Simulation summary

an extra Sc atom in hydrogenated amorphous silicon carbide (SiC:H) with 42% H, charge 0, mean over cells' lowest sites / DFT-r2SCAN (remark: this method missed its lab check; the glass is a bond-switching model; charge or spin leaves the guest in some cells) / distance from Sc to its nearest atom 2.03 Å
free-standing (1̄11) slab of monoclinic (P21/c) Hf₀.₅Zr₀.₅O₂ with 6 cation layers, Sc-doped on Hf sites, 2 Sc and 1 O vacancy per 44 Å² cell, Hf and Zr alternating by plane, bare, dopants in the outermost cation layer / r2SCAN+rVV10 (remark: this method missed its lab check) / segregation energy from the film's middle (negative if favorable) -0.760 eV per Sc
amorphous HfF₄ (a-HfF₄), ligand transfer F* + Al(C2H5)3 → C2H5* + AlF(C2H5)2, which hands C2H5 to a top Hf atom (originally bonded to 6 F), simulation cell with a 1.39 nm² cross-section parallel to the surface / ωB97M-V//r2SCAN+rVV10 (remark: r2SCAN+rVV10 missed its lab check on barriers; a higher saddle may lie on the way; a lower path may exist; one site of one small amorphous model) / activation barrier (from the adsorbed state) 0.33 eV / transition-state energy (relative to the separated reactants) -1.12 eV / reverse barrier (from the adsorbed products) 0.73 eV
C₂H₆ on an initially clean (101̄0) surface of AlN, coverage 1.08 × 10¹⁴ cm⁻², molecular state / HSE06-D3//r2SCAN+rVV10 (remark: not checked against measurements) / adsorption energy (negative if bound) -0.59 eV
HfO2/SiO2 on Si0.75Ge0.25(001) strained to Si, interstitial H (charge 0; spin moment 1 μB; 1.4 Å into the amorphous SiO2 from the Si0.75Ge0.25/SiO2 interface at the channel's lower face; nearest its centre are H at 0.0 Å, Si at 1.5 Å and H at 2.4 Å) in a stack / PBEsol on HSE06 geometries (remark: atoms' shifts narrowly missed their lab check; one small model of the interface; the alloy is an ordered stand-in) / initial-state Si 2p binding-energy shift caused by the defect (one atom 1.5 Å from the defect's centre) -0.14 eV / initial-state O 1s binding-energy shift caused by the defect (one atom 2.5 Å from the defect's centre) 0.05 eV / initial-state O 1s binding-energy shift caused by the defect (one atom 2.7 Å from the defect's centre) -0.02 eV / initial-state O 1s binding-energy shift caused by the defect (mean over 2 atoms 3.0 Å from the defect's centre) 0.02 eV / initial-state Ge 2p binding-energy shift caused by the defect (one atom 3.1 Å from the defect's centre) 0.03 eV / initial-state Si 2p binding-energy shift caused by the defect (mean over 2 atoms 3.3 Å from the defect's centre) -0.03 eV
clean β-Ga₂O₃(010) surface, etch step PF3(g) → F (on 2 Ga) + PF2 (on 1 Ga and 1 O), with the surface's Ga-O parted (PF3 breaking its P-F bond), computational cell spanning 1.37 nm² in the surface plane / r2SCAN+rVV10 (remark: not checked against measurements; the path starts from an adduct; the saddle covers only a later part of the step; the saddle covers only part of the step; the surface is metastable, as it has a lower form) / reverse barrier 1.95 eV
CH₃CHCH(a) → CH₃CCH(a) + H(a) on RuAl(110)-Al/Ru / rev-vdW-DF2 (remark: not checked against measurements) / reaction energy (each species adsorbed separately) -0.76 eV
VN (space group P-6m2), Bi on N's site / optB86b-vdW on r2SCAN geometries (remark: not checked against measurements) / solution energy (against bulk Bi and N2) 13.96 eV
argutite (germanium dioxide), complex of a N dopant on an O site and a N dopant on an O site, charge 0, spin 1, about C2h symmetry, nucleus: O with 3 Ge at 1.88 to 1.90 Å, 2.47 Å from the atom with the most spin, mean of 2 alike / DFT-HSE06 / net p spin on the atom (in its PAW sphere) 0.001 electrons
non-crystalline In–Ga–Zn oxide with [In]:[Ga]:[Zn] = 3:2:1, O atom (of a hydroxyl; neighbours Ga at 2.02 Å (which has 5 O), In at 2.17 Å (6 O), In at 2.21 Å (6 O); H at 0.994 Å; 0.99 Å from the defect) at interstitial H (charge +1; as a hydroxyl; nearest metals Ga at 2.4 Å, Ga at 2.6 Å, Ga at 2.6 Å, In at 2.6 Å and In at 2.9 Å) / HSE06 on r2SCAN geometries (remark: such values missed their lab check; a learned potential made the glass) / quadrupole coupling C_Q of ¹⁷O -4.58 MHz / field-gradient asymmetry η 0.57
InGaZnO₄ (IGZO) (space group P2/m), complex of a Ga-on-Zn antisite defect and a Li dopant on a Zn site, Ga and Zn ordered in rows, charge +1, spin 1/2, about C1 symmetry, nucleus: Ga with 5 O at 1.87 to 2.12 Å, 1.92 Å from the atom with the most spin / r2SCAN on HSE06 geometries / net spin on the atom (in its Voronoi cell) -0.011 electrons
amorphous InZnO_x (In/Zn = 1/5), O atom (bonded to 1 In and 3 Zn; 3.89 Å from the defect) at an O vacancy (charge +2; the missing O was bonded to 2 In and 2 Zn; nearest metals Zn at 2.0 Å, In at 2.4 Å, Zn at 2.6 Å, In at 2.9 Å and Zn at 3.3 Å) / DFT-r2SCAN (remark: not checked against measurements; a learned potential made the glass; without the cell's charged background, about 0.2 eV higher per unit of positive charge; with the core hole its sign may differ) / initial-state O 1s binding-energy shift (relative to its element's mean in the defect-free film) 0.02 eV / initial-state O 1s binding-energy shift (relative to the same atom without the defect) 0.00 eV
non-crystalline In–Ga–Zn oxide with [In]:[Ga]:[Zn] = 10:1:1, O atom (neighbours In at 2.14 Å (which has 5 O), In at 2.15 Å (5 O), In at 2.26 Å (6 O), In at 2.40 Å (5 O); 2.37 Å from the defect) at an O vacancy (charge +2; the missing O was bonded to 4 In; nearest metals In at 2.1 Å, In at 2.2 Å, In at 2.5 Å, In at 2.6 Å and Zn at 3.4 Å) / HSE06 ΔSCF on r2SCAN geometries (remark: not checked against measurements; a learned potential made the glass; without the cell's charged background, about 0.2 eV higher per unit of positive charge) / core-level O 1s binding-energy shift (relative to its element's mean in the defect-free film) 0.22 eV
cobalt substituted on a Ti site at the CSL interface between C54-type TiSi₂(001) and bilayer graphene, area per solute 0.59 nm², surface cells matched 1:4, θ = 0.1°, ε_graphene = -2.8% and -3.4%, a < b < c convention / r2SCAN+rVV10 (remark: not checked against measurements; an idealized interface, with no sites tried inside the graphene; the fracture surfaces are metastable) / free-surface segregation energy from a substitutional site in bulk TiSi2 (negative if bound) (solute on the TiSi2 fracture surface) -1.68 eV
amorphous Ga-Zn oxide (Ga:Zn = 2:1), H on metal at an O vacancy holding one H (charge -1; with two electrons trapped on metals) / LAK on r2SCAN geometries (remark: such values missed their lab check, which had only other elements; a learned potential made the glass; some sites may ionize in a larger cell; some sites include a lasting rearrangement of the glass) / size of the quadrupole coupling C_Q of ²H (mean over 26 sites) 0.074 MHz / size of the quadrupole coupling C_Q of ²H (lowest of 26 sites) 0.036 MHz / size of the quadrupole coupling C_Q of ²H (highest of 26 sites) 0.096 MHz / scatter (1σ) of the size of the quadrupole coupling C_Q of ²H (over 26 sites) 0.018 MHz / size of the quadrupole coupling C_Q of ²H (mean over the 5 sites where it's bonded to 1 Ga) 0.078 MHz / size of the quadrupole coupling C_Q of ²H (mean over the 8 sites where it's bonded to 2 Ga) 0.077 MHz
a single Au adatom on Rh(111) under 3% of biaxial compression / DFT-PBEsol / distance to the nearest Rh atom (at the easiest hop's saddle) 2.58 Å / height above the clean surface's outermost atom (at the easiest hop's saddle) 2.19 Å / Bader charge (at the easiest hop's saddle) -0.13 e / magnitude of its Hirshfeld spin moment (at the easiest hop's saddle) 0.00 μB
diamond cubic silicon (space group Fd3̄m), complex of Bi at a substitutional site and a N interstitial, lowest-energy configuration for each charge state / DFT-HSE06 / lowest principal value of the elastic dipole (positive if it expands the crystal) (charge 0) 9.5 eV / middle principal value of the elastic dipole (positive if it expands the crystal) (charge 0) 10.2 eV / highest principal value of the elastic dipole (positive if it expands the crystal) (charge 0) 22.3 eV
lutetium-doped tetragonal Hf₀.₅Zr₀.₅O₂ (space group P42/nmc) with Lu on 6.25% of its cation sites and compensating vacancies on 1.56% of its O sites, lattice-matched to the polar phase's (001) plane under 0% biaxial strain, own minimum-energy orientation, cation disorder from a single Hf₁₅Zr₁₅Lu₂O₆₃ SQS / DFT-PBEsol (remark: the same calculation in r2SCAN+rVV10 missed its lab check; the tetragonal cell is distorted, and is tetragonal only on average) / energy relative to the polar Pca21 film 31.8 meV per formula unit
gaseous trichlorooxovanadium (VOCl3), Cl atom (bonded to V; one of 3 alike), free molecule / all-electron r2SCAN ΔSCF on r2SCAN+rVV10 geometries (remark: its lab check passed, but lacked some of these elements) / core-level Cl 2p3/2 binding-energy shift (relative to Cl bonded to H in gaseous HCl) -1.14 eV
a single P adatom on monolayer WS2 / r2SCAN+rVV10 / distance to the nearest S atom (at the easiest hop's saddle) 3.49 Å / height above the clean surface's outermost atom (at the easiest hop's saddle) 3.08 Å / Bader charge (at the easiest hop's saddle) 0.01 e / magnitude of its Hirshfeld spin moment (at the easiest hop's saddle) 2.83 μB
monoclinic ZrO2 (space group P21/c), Be on Zr's site, charge -1, spin 1/2, about C1 symmetry, nucleus: Zr with 7 O at 2.03 to 2.38 Å, 2.12 Å from the atom with the most spin / DD-PBE0 on HSE06 geometries (remark: this charge is never the stable one) / quadrupole coupling eQVzz/h of ⁹¹Zr -34.8 MHz / net spin on the atom (in its Voronoi cell) -0.016 electrons
4H-SiC (space group P63mc), Sc on Si's site next to a vacancy of C, 4H polytype, charge -2, spin 1/2, on the hexagonal site of C and the quasi-cubic site of Si, about Cs symmetry, nucleus: Si with 4 C at 1.87 to 1.89 Å, 5.83 Å from the atom with the most spin, mean of 2 alike / r2SCAN on HSE06 geometries / net spin on the atom (in its Voronoi cell) 0.003 electrons
wurtzite GaN with Nd on 33.3% of the cation sites, stress-free, one quasi-random Ga32Nd16N48 cell / DFT-HSE06 (remark: not checked against measurements) / lattice constant a 3.437 Å / lattice constant c 5.442 Å
oxygen-vacancy–nitrogen complex near the interface of an amorphous La₂O₃ film on amorphous SiO₂, z = 1.8 Å into amorphous La₂O₃, with z = 0 at interface 1 / HISS (remark: one site in one model; a nearby site is lower; a lower state of another sort isn't counted; includes a wider rearrangement of the stack; not checked against measurements) / binding energy (positive if bound) relative to a free N atom (charge +1 before and after) 4.56 eV
bare CoSi2(111), ending in a Si-Co-Si trilayer, surface Si atom (bonded to 3 Co and 3 Si, and to Ti of the adsorbate; level with the adsorbate-free surface's top heavy atom) beside intact adsorbed TiBr4, coverage 0.91 per nm² / r2SCAN on r2SCAN+rVV10 geometries (remark: partly dissociated, with a bond stretched by over 18%; at best metastable, as a reacted form is lower) / Bader charge of Si (ground state) 0.53 e / Bader charge of Si (with the core hole, counting its charge) -0.35 e
cyclo[CH(SiI3)CHCHCHCH] adsorbed on Si-terminated HfSi(210) (axes b < c < a) / rev-vdW-DF2 (remark: this method missed its lab check) / adsorption energy (negative if bound) -2.63 eV / formation energy (against HI(g), SiH4(g), CH4(g) and H2(g)) 1.18 eV
polar orthorhombic (Pca21) Hf0.5Zr0.5O2 with Sr on 3.12% of the cation sites and compensating vacancies on 1.56% of the O sites, (001) film at 0% biaxial strain, one quasi-random Zr16Hf15SrO63 cell, uniform polarization reversal with oxygen crossing the cation planes, through Pbcm / HSE06 on r2SCAN+rVV10 geometries (remark: not checked against measurements) / switching barrier 176.4 meV per formula unit
bare WC(0001), ending in W, ordered monolayer of the thiol C8H18S (R-SH → RS* + ½ H2, R = octyl), 3.9 molecules per nm², 2 per cell / rev-vdW-DF2 (remark: not checked against measurements) / reaction energy per molecule (from the uncoated surface and the gas, negative if favourable) -3.20 eV / reaction energy per area (from the uncoated surface and the gas, negative if favourable) -12.5 eV/nm² / work function of the uncoated surface 5.13 eV
amorphous InZnO_x (In/Zn = 1/2), Zn atom (bonded to 5 O; 3.60 Å from the defect) at interstitial H (charge -1; as a hydroxyl; nearest metals Zn at 2.4 Å, Zn at 2.5 Å, In at 2.9 Å, Zn at 3.0 Å and In at 3.1 Å) / DFT-r2SCAN (remark: not checked against measurements; a learned potential made the glass; it may ionize in a larger cell; metals trap two of the electrons, and in HSE06 such forms are almost never as stable as charge +1; includes a lasting rearrangement of the glass; without the cell's charged background, about 0.2 eV higher per unit of positive charge; with the core hole its sign may differ) / initial-state Zn 1s binding-energy shift (relative to its element's mean in the defect-free film) -0.55 eV / initial-state Zn 1s binding-energy shift (relative to the same atom without the defect) -0.02 eV
the fourth transition state in the aqueous cleavage of the Ge-N bond of GeF3-NHGe(OH)3 (a cluster model of the oxidised surface of a nitride of Ge) by acid hydrolysis with H3O⁺, 3 further explicit waters, etchant at 1 mol/L, associative path; at this point: Ge-O forms / B3LYP-D4/C-PCM / Ge-N distance (bond to the leaving group) 2.026 Å / magnitude of the imaginary frequency 58 cm-1 / Ge-O distance (forming bond) 2.989 Å / angle between the forming bond and the bond to the leaving group 96 degrees
gaseous MoCl2(PMe3), name: dichloro(trimethylphosphine)molybdenum / binary-encounter-Bethe (BEB) theory on G0W0 levels//ωB97X-D3(BJ) (remark: not checked against measurements) / total electron-impact ionization cross section at 50 eV 26.4 Å² / total electron-impact ionization cross section at 70 eV 27.2 Å² / total electron-impact ionization cross section at 100 eV 25.9 Å² / total electron-impact ionization cross section at 200 eV 19.9 Å² / total electron-impact ionization cross section at 500 eV 11.4 Å² / total electron-impact ionization cross section at 1000 eV 6.82 Å²
bare aluminum (111) substrate, band of the rock of CH3 bonded to N (the 3rd highest in wavenumber of 4 such; 2 modes per cell) at the reacting site after the step SiMe3(NMe2) → SiMe3* + NMe2*, cell covering 1.1 square nanometres / r2SCAN+rVV10 (remark: such values missed their lab check in r2SCAN+rVV10; the product may have lower forms) / harmonic wavenumber (intensity-weighted mean) 1080 cm-1 / harmonic wavenumber with D in place of H 829 cm-1